{"formula": "a shorted capacitor of tetragonal (P4mm) PbTiO3 (001) between Pt(001) electrodes", "case": "17 cation planes thick, ending in TiO2, at -3% biaxial strain, fcc Pt strained to fit the film, abrupt single-domain model, planes counted from the interface that the polarization points away from", "xc": "r2SCAN+rVV10", "remark": "not checked against measurements", "average cation Bader charge in cation layer 13 [e]": 2.26, "average cation Bader charge in cation layer 14 [e]": 1.42, "average cation Bader charge in cation layer 15 [e]": 2.26, "average cation Bader charge in cation layer 16 [e]": 1.44, "average cation Bader charge in cation layer 17 [e]": 2.12}
{"formula": "SrRuO3/t-PbTiO3 (P4mm)/SrRuO3 (001) junction with SrO-terminated electrodes at zero bias (short circuit)", "case": "17 cation planes thick, ending in TiO2, cubic perovskite SrRuO3 strained to fit the film, abrupt single-domain model, with Hf in place of all the outermost cations at its top interface, polarized away from the top interface, planes counted from the interface that the polarization points away from", "xc": "r2SCAN+rVV10", "remark": "not checked against measurements", "average cation Bader charge in cation layer 13 [e]": 2.31, "average cation Bader charge in cation layer 14 [e]": 1.43, "average cation Bader charge in cation layer 15 [e]": 2.30, "average cation Bader charge in cation layer 16 [e]": 1.43, "average cation Bader charge in cation layer 17 [e]": 2.28}